Computed values

| crystal | symmetry | method | remark | total energy with respect to the Ima2 structure [meV per atom] |
|---|---|---|---|---|
| ZnGeN2 | P3m1 | r2SCAN+SOC | doubtful: it includes the strain energy of another functional's geometry | -256.3 |
| beta-quartz SiO₂ | - | PBE | doubtful: it includes the strain energy of another functional's geometry | 4.66 |
| β-quartz GeO₂ | - | SevenNet-l3i5 (machine-learned potential) | - | 39.25 |